Simulation summary

PBEsol predicts that F substituting for O complexed with an O monovacancy in θ-aluminum oxide (ground-state configuration along the migration path) (remark: the pair may not be bound; a rival form or path lies close; not checked against measurements) has a ΔV$_{rel}$ (q = +3, E$_{F}$ = E$_{V}$) of 4.0 Å^3 and a defect relaxation volume in charge state +3 at E$_{F}$ = E$_{CBM}$ of 25.6 Å^3.
r2SCAN predicts that interstitial Pd in monoclinic HfO2 [P21/c] (in the lowest form on its migration path) (remark: not checked against measurements) has a relaxation volume in charge state 0 of 9.9 Å^3.
r2SCAN predicts that Cu substituting for Ge in argutite (germania) (lowest-energy structure taken separately for each charge) (remark: not checked against measurements) has a ΔV$_{rel}$ (q = -2, E$_{F}$ = E$_{V}$) of 8.0 Å^3 and a defect relaxation volume in charge state -2 at E$_{F}$ = E$_{CBM}$ of -8.4 Å^3.
HSE06 gives O substituting for N complexed with a N monovacancy in zinc-blende boron nitride (lowest-energy structure taken separately for each charge) (remark: not checked against measurements) a relaxation volume in charge state 0 of -1.0 Å^3, a minimum dE_f/dε over defect orientations for biaxial tensile strain in the (001) plane, charge state 0 of 5 meV/%, a maximum dE_f/dε over defect orientations for biaxial tensile strain in the (001) plane, charge state 0 of 104 meV/%, a minimum ∂E$_{form}$/∂ε over orientations, uniaxial tension along [110] with lateral relaxation, charge state 0 of -158 meV/% and a strain sensitivity of the defect formation energy under [110] uniaxial tensile stress, signed maximum over orientations (q = 0) of 163 meV/%.
DD-r2SCAN gives interstitial Co in diamond cubic Si [Fd-3m] (in its lowest form at each charge) a ΔV$_{rel}$ (q = +1, E$_{F}$ = E$_{V}$) of 3.6 Å^3, a defect relaxation volume in charge state +1 at E$_{F}$ = E$_{CBM}$ of 0.9 Å^3, a ∂E^f/∂ε$_{biax}$, (001) plane, tensile ε > 0, q = +1, E$_{F}$ = VBM of -28 meV/% and a first derivative of the defect formation energy with respect to tensile strain, [110] uniaxial stress, q = +1, Fermi level pinned at the top of the valence band of -13 meV/%.
DD-r2SCAN predicts that Cl on C's site next to interstitial F in 4H-SiC [P63mc] (in its lowest form at each charge) (remark: not checked against measurements) has a ΔV$_{rel}$ (q = +1, E$_{F}$ = E$_{V}$) of 19.0 Å^3, a defect relaxation volume in charge state +1 at E$_{F}$ = E$_{CBM}$ of 19.5 Å^3, a ∂E^f/∂ε$_{biax}$, (001) plane, tensile ε > 0, q = +1, E$_{F}$ = VBM of -515 meV/%, a strain sensitivity of the defect formation energy under [100] uniaxial tensile stress, signed minimum over orientations (q = +1, Fermi level at VBM) of -229 meV/% and a formation energy change per unit tensile strain under [100] uniaxial stress, highest value over orientations, q = +1, E$_{F}$ at the valence band maximum of -182 meV/%.
r2SCAN predicts that Zn on Si's site in alpha-quartz SiO2 [P3221] (in its lowest form at each charge) (remark: not checked against measurements) has a ΔV$_{rel}$ (q = -2, E$_{F}$ = E$_{V}$) of 11.5 Å^3, a defect relaxation volume in charge state -2 at E$_{F}$ = E$_{CBM}$ of -18.3 Å^3, a ∂E^f/∂ε$_{biax}$, (001) plane, tensile ε > 0, q = -2, E$_{F}$ = VBM of -67 meV/%, a strain sensitivity of the defect formation energy under [100] uniaxial tensile stress, signed minimum over orientations (q = -2, Fermi level at VBM) of -40 meV/% and a formation energy change per unit tensile strain under [100] uniaxial stress, highest value over orientations, q = -2, E$_{F}$ at the valence band maximum of -3 meV/%.
HSE06 gives B on Ga's site next to Li on Ga's site in wurtzite GaN [P63mc] (in its lowest form at each charge) (remark: not checked against measurements) a ΔV$_{rel}$ (q = -2, E$_{F}$ = E$_{V}$) of -11.6 Å^3, a defect relaxation volume in charge state -2 at E$_{F}$ = E$_{CBM}$ of -23.8 Å^3, a ∂E^f/∂ε$_{biax}$, (001) plane, tensile ε > 0, q = -2, E$_{F}$ = VBM of 243 meV/%, a strain sensitivity of the defect formation energy under [100] uniaxial tensile stress, signed minimum over orientations (q = -2, Fermi level at VBM) of 55 meV/% and a formation energy change per unit tensile strain under [100] uniaxial stress, highest value over orientations, q = -2, E$_{F}$ at the valence band maximum of 102 meV/%.
RPBE gives Sb substituting for Si in fluorite-type cobalt disilicide [#225] (remark: not checked against measurements) an Ω$_{rel}$ of 10.7 Å^3, a rate of change of formation energy with (001) in-plane biaxial tensile strain of -85 meV/% and a formation energy change per unit tensile strain under [100] uniaxial stress of -26 meV/%.
r2SCAN gives Al substituting for Si complexed with a N monovacancy in β-silicon nitride (lowest-energy structure taken separately for each charge) (remark: not checked against measurements) a relaxation volume in charge state 0 of -0.1 Å^3, a slope of the defect formation energy versus biaxial strain in the (001) plane (tensile positive) for charge state 0 of 50 meV/%, a minimum ∂E$_{form}$/∂ε over orientations, uniaxial tension along [100] with lateral relaxation, charge state 0 of -10 meV/% and a strain sensitivity of the defect formation energy under [100] uniaxial tensile stress, signed maximum over orientations (q = 0) of 35 meV/%.
r2SCAN gives W substituting for In complexed with a Zn monovacancy in IGZO [#10] (ordered cation arrangement, most stable geometry at each charge q) (remark: not checked against measurements) a relaxation volume in charge state 0 of -4.2 Å^3.
r2SCAN predicts that interstitial H next to interstitial H in wurtzite AlN [P63mc] (in its lowest form at each charge) (remark: the pair may not be bound; not checked against measurements) has a ΔV$_{rel}$ (q = -2, E$_{F}$ = E$_{V}$) of 8.1 Å^3, a defect relaxation volume in charge state -2 at E$_{F}$ = E$_{CBM}$ of -5.4 Å^3, a ∂E^f/∂ε$_{biax}$, (001) plane, tensile ε > 0, q = -2, E$_{F}$ = VBM of -278 meV/% and a first derivative of the defect formation energy with respect to tensile strain, [100] uniaxial stress, q = -2, Fermi level pinned at the top of the valence band of -99 meV/%.
r2SCAN (VASP) gives substitutional Ge on the Al sublattice at an anti-phase boundary on (111) in scandium trialuminide [#221] (R = 1/2[1-10]) a relaxation volume far from the fault of -0.8 Å^3.
DD-r2SCAN gives an oxygen divacancy in beta-gallium(III) oxide [#12] (lowest-energy structure taken separately for each charge) (remark: not checked against measurements) a ΔV$_{rel}$ (q = +2, E$_{F}$ = E$_{V}$) of -0.2 Å^3, a defect relaxation volume in charge state +2 at E$_{F}$ = E$_{CBM}$ of 14.2 Å^3, a ∂E^f/∂ε$_{biax}$, (001) plane, tensile ε > 0, q = +2, E$_{F}$ = VBM of 101 meV/% and a first derivative of the defect formation energy with respect to tensile strain, [100] uniaxial stress, q = +2, Fermi level pinned at the top of the valence band of -14 meV/%.
r2SCAN predicts that N on C's site next to O on C's site in C [Fd-3m] (in its lowest form at each charge) has a relaxation volume in charge state 0 of 3.8 Å^3, a minimum dE_f/dε over defect orientations for biaxial tensile strain in the (001) plane, charge state 0 of -258 meV/%, a maximum dE_f/dε over defect orientations for biaxial tensile strain in the (001) plane, charge state 0 of -56 meV/%, a minimum ∂E$_{form}$/∂ε over orientations, uniaxial tension along [110] with lateral relaxation, charge state 0 of -167 meV/% and a strain sensitivity of the defect formation energy under [110] uniaxial tensile stress, signed maximum over orientations (q = 0) of 103 meV/%.
PBEsol predicts that Mo on Ni's site in B2 NiAl [Pm-3m] (remark: not checked against measurements) has an Ω$_{rel}$ of 7.8 Å^3, a rate of change of formation energy with (001) in-plane biaxial tensile strain of -59 meV/% and a formation energy change per unit tensile strain under [100] uniaxial stress of -18 meV/%.
RPBE predicts that a Ta-vacancy complex in iridium (ground-state configuration along the migration path) (remark: a rival form or path lies close; the same calculation in PBEsol missed its lab check) has an Ω$_{rel}$ of -2.5 Å^3.
r2SCAN gives Si substituting for Zr in monoclinic zirconium dioxide (lowest-energy structure taken separately for each charge) (remark: not checked against measurements) a ΔV$_{rel}$ (q = -1, E$_{F}$ = E$_{V}$) of 5.6 Å^3 and a defect relaxation volume in charge state -1 at E$_{F}$ = E$_{CBM}$ of 5.5 Å^3.
r2SCAN predicts that a substitutional Mn dopant in germanium (lowest-energy structure taken separately for each charge) has a relaxation volume in charge state 0 of 2.5 Å^3, a minimum dE_f/dε over defect orientations for biaxial tensile strain in the (001) plane, charge state 0 of -50 meV/%, a maximum dE_f/dε over defect orientations for biaxial tensile strain in the (001) plane, charge state 0 of 3 meV/%, a minimum ∂E$_{form}$/∂ε over orientations, uniaxial tension along [110] with lateral relaxation, charge state 0 of -24 meV/% and a strain sensitivity of the defect formation energy under [110] uniaxial tensile stress, signed maximum over orientations (q = 0) of 1 meV/%.
DD-r2SCAN predicts that Mn substituting for Ga in gallium(III) phosphide (lowest-energy structure taken separately for each charge) (remark: not checked against measurements) has a ΔV$_{rel}$ (q = -1, E$_{F}$ = E$_{V}$) of 3.9 Å^3, a defect relaxation volume in charge state -1 at E$_{F}$ = E$_{CBM}$ of 6.8 Å^3, a ∂E^f/∂ε$_{biax}$, (001) plane, tensile ε > 0, q = -1, E$_{F}$ = VBM of -25 meV/% and a first derivative of the defect formation energy with respect to tensile strain, [110] uniaxial stress, q = -1, Fermi level pinned at the top of the valence band of -12 meV/%.
RPBE gives a substitutional Ni dopant in copper (remark: the same calculation in PBEsol missed its lab check) an Ω$_{rel}$ of -1.6 Å^3, a rate of change of formation energy with (111) in-plane biaxial tensile strain of 16 meV/% and a formation energy change per unit tensile strain under [100] uniaxial stress of 2 meV/%.
r2SCAN gives Zr on Ru's site in B2 RuAl [Pm-3m] (remark: not checked against measurements) an Ω$_{rel}$ of 10.7 Å^3, a rate of change of formation energy with (001) in-plane biaxial tensile strain of -158 meV/% and a formation energy change per unit tensile strain under [100] uniaxial stress of -54 meV/%.
HSEsol gives Li on Mg's site in MgO [Fm-3m] (in its lowest form at each charge) (remark: not checked against measurements) a ΔV$_{rel}$ (q = -1, E$_{F}$ = E$_{V}$) of 0.2 Å^3, a defect relaxation volume in charge state -1 at E$_{F}$ = E$_{CBM}$ of -10.0 Å^3, a ∂E^f/∂ε$_{biax}$, (001) plane, tensile ε > 0, q = -1, E$_{F}$ = VBM of -2 meV/% and a first derivative of the defect formation energy with respect to tensile strain, [110] uniaxial stress, q = -1, Fermi level pinned at the top of the valence band of -1 meV/%.